Computed values

formula; space group; measured; method; result
Zr4P3Te; P-6m2; -; DFT-PBEsol; "ρ_calc 6.26 g cm⁻³; DOS(EF) 0.35 per eV per atom"
TbSiBO5; P31; -; DFT (r2SCAN); "ρ_calc 5.48 g cm⁻³; energy above the convex hull of competing phases 12 meV per atom"
NaAg2As2; I4/mmm; -; DFT (r2SCAN); "ρ_calc 6.11 g cm⁻³; energy above the convex hull of competing phases 46 meV per atom; energy of cohesion 2.70 eV/atom; DOS(EF) 0.21 per eV per atom"
NaCuH2; I-42d; -; DFT (r2SCAN); "ρ_calc 3.47 g cm⁻³; energy above the convex hull of competing phases 38 meV per atom; energy of cohesion 2.54 eV/atom"
YThCu4; Imm2; -; DFT (r2SCAN); "ρ_calc 8.63 g cm⁻³; energy above the convex hull of competing phases 4 meV per atom; energy of cohesion 4.48 eV/atom; DOS(EF) 0.74 per eV per atom"
Y3CuC4; Immm; -; DFT-PBE; "ρ_calc 5.48 g cm⁻³; energy above the convex hull of competing phases 110 meV per atom; energy of cohesion 6.14 eV/atom; DOS(EF) 0.34 per eV per atom"
BaS2; C2/c; density = 3.84 g/cm³ (YbS2 type, single crystal, X-ray density, X-ray diffraction); r2SCAN+rVV10; "ρ_calc 3.82 g cm⁻³; energy above the convex hull of competing phases 6 meV per atom; energy of cohesion 4.48 eV/atom"
KSrNi2N2; Pmmm; -; r2SCAN+rVV10; "ρ_calc 4.20 g cm⁻³; energy of cohesion 4.09 eV/atom"
ThAgAsO; P4/nmm; -; DFT (r2SCAN); "ρ_calc 9.75 g cm⁻³; energy above the convex hull of competing phases -17 meV per atom; energy of cohesion 5.68 eV/atom"
WRuB2; Amm2; -; DFT (r2SCAN); "ρ_calc 12.68 g cm⁻³; energy above the convex hull of competing phases 153 meV per atom; energy of cohesion 6.88 eV/atom; DOS(EF) 0.58 per eV per atom"
LiPO3; R-3; LiPO3 (phase not stated): density = 2.461 g/cm³; r2SCAN+rVV10; "ρ_calc 1.98 g cm⁻³; energy above the convex hull of competing phases 47 meV per atom; energy of cohesion 5.18 eV/atom"
Ge4Te2IBr3; R3m; -; r2SCAN+rVV10; "ρ_calc 5.22 g cm⁻³; energy above the convex hull of competing phases 54 meV per atom; energy of cohesion 2.99 eV/atom"
Sr2MgP2; Ibam; -; r2SCAN+rVV10; "ρ_calc 3.30 g cm⁻³; energy above the convex hull of competing phases 25 meV per atom; energy of cohesion 3.77 eV/atom"
HfVNiRh5; P4/mmm; -; DFT-PBEsol; "ρ_calc 12.25 g cm⁻³; DOS(EF) 0.66 per eV per atom"
Ba2Pb; Pnma; -; DFT (r2SCAN); "ρ_calc 5.88 g cm⁻³; energy above the convex hull of competing phases -90 meV per atom; energy of cohesion 3.04 eV/atom"
BeF2; P41212; "BeF2 (amorphous, glass): density = 1.982 g/cm³; BeF2 (β-cristobalite, Fd-3m): cohesive energy = 359.4 kcal/mol"; r2SCAN+rVV10; "ρ_calc 2.41 g cm⁻³; energy above the convex hull of competing phases 9 meV per atom; energy of cohesion 5.40 eV/atom"
ScHfOs2; Fm-3m; -; DFT (r2SCAN); "ρ_calc 15.02 g cm⁻³; energy above the convex hull of competing phases 11 meV per atom; energy of cohesion 7.27 eV/atom; DOS(EF) 0.58 per eV per atom"
URhC2; Pmmn; -; DFT (r2SCAN); "ρ_calc 11.94 g cm⁻³; energy of cohesion 6.71 eV/atom; DOS(EF) 0.523 per eV per atom"
Ba3La2Ge3; P63/mcm; -; DFT-PBE; "ρ_calc 5.34 g cm⁻³; energy above the convex hull of competing phases 123 meV per atom; energy of cohesion 3.69 eV/atom; DOS(EF) 0.37 per eV per atom"
Sr2Cd2I; P63/mmc; -; r2SCAN+rVV10; "ρ_calc 4.93 g cm⁻³; energy of cohesion 2.40 eV/atom; DOS(EF) 0.52 per eV per atom"
Na5Ge(PO4)3; R32; -; DFT (r2SCAN); "ρ_calc 3.20 g cm⁻³; energy above the convex hull of competing phases 2 meV per atom; energy of cohesion 4.88 eV/atom"
TlYSe2; R3m; TlYSe2 (monoclinic): density = 6.34 g/cm³ (X-ray); DFT (r2SCAN); "ρ_calc 6.38 g cm⁻³; energy above the convex hull of competing phases 19 meV per atom; energy of cohesion 4.41 eV/atom"
K2Cu3S3; P-62m; -; r2SCAN+rVV10; "ρ_calc 3.24 g cm⁻³; energy above the convex hull of competing phases 75 meV per atom; energy of cohesion 3.64 eV/atom; DOS(EF) 0.22 per eV per atom"
Pt4Ag4Cd; I4/mmm; -; DFT (r2SCAN); "ρ_calc 14.87 g cm⁻³; energy above the convex hull of competing phases 74 meV per atom; energy of cohesion 3.99 eV/atom; DOS(EF) 0.38 per eV per atom"
BaMg2Ag2; I4/mmm; -; DFT (r2SCAN); "ρ_calc 5.01 g cm⁻³; energy above the convex hull of competing phases 14 meV per atom; energy of cohesion 2.45 eV/atom; DOS(EF) 0.50 per eV per atom"
MgCd3F6; R32; -; r2SCAN+rVV10; "ρ_calc 5.08 g cm⁻³; energy above the convex hull of competing phases 142 meV per atom; energy of cohesion 3.65 eV/atom"
ScMo2Zn5C2; R-3m; -; r2SCAN+rVV10; "ρ_calc 7.10 g cm⁻³; energy above the convex hull of competing phases 127 meV per atom; energy of cohesion 4.13 eV/atom; DOS(EF) 0.42 per eV per atom"
PrOs2B2; Fddd; -; DFT (r2SCAN); "ρ_calc 11.86 g cm⁻³; energy above the convex hull of competing phases -55 meV per atom; DOS(EF) 0.36 per eV per atom"
LiNbO3-type MgSnO3; -; -; DFT (r2SCAN); "ρ_calc 5.70 g cm⁻³; energy above the convex hull of competing phases 6 meV per atom; energy of cohesion 5.01 eV/atom"
Cs2Pb2O3; I213; -; DFT (r2SCAN); "ρ_calc 6.37 g cm⁻³; energy above the convex hull of competing phases -52 meV per atom; energy of cohesion 3.61 eV/atom"
RbAuC4; R-3m; -; r2SCAN+rVV10; "ρ_calc 5.15 g cm⁻³; energy above the convex hull of competing phases 3 meV per atom; energy of cohesion 6.02 eV/atom; DOS(EF) 0.17 per eV per atom"
Ni3In2Pb; P6/mmm; -; r2SCAN+rVV10; "ρ_calc 9.84 g cm⁻³; energy above the convex hull of competing phases 17 meV per atom; energy of cohesion 3.98 eV/atom; DOS(EF) 0.62 per eV per atom"